When monoclinic C₂H₆N₄O [P2₁/c] is calculated with r2SCAN+rVV10, the ratio of bulk modulus to shear modulus is 2.39, the speed of longitudinal sound waves is 4.48 km s⁻¹, the shear wave velocity is 2.32 km s⁻¹, the average speed of sound is 2.60 km s⁻¹, the Debye temperature is 377 K and the κ_min is 1.2 W m-1 K-1. When orthorhombic La₈Ga₂Al [Immm] is calculated with r2SCAN, the Al quadrupolar coupling constant C_Q (absolute value) is 5.35 MHz and the highest-frequency Al NQR line is 1.59 MHz. When orthorhombic Rh₂GeSb [Pmn2₁] is calculated with r2SCAN, the Re ε_r at 633 nm wavelength is 11 and the absorptive part ε_2 of the complex permittivity for 633 nm light is 23. We ran r2SCAN on monoclinic Ag₂InF₆ [P2₁/c] and found that its Drude plasma frequency is 0.68 eV, its root-mean-square Fermi velocity is 1.18 ×10⁵ m/s, its ρ_0 × λ is 133 ×10⁻¹⁶ Ω m², its plasma frequency along the direction where it is lowest is 0.19 eV, its ħω_p (max) is 1.02 eV and its ρλ product along the best axis is 62.7 ×10⁻¹⁶ Ω m².